Calculated properties

Q: What does PBE+SOC give for LaAlInN3 (space group #156)?
A: The hole mass (harmonic mean over directions) is 0.673 m_e.

Q: What does PW91 give for Ga6NP5 (space group #21) (+1.2% biaxial strain in the (001) plane)?
A: The hole mass (harmonic mean over directions) is 0.182 m_e.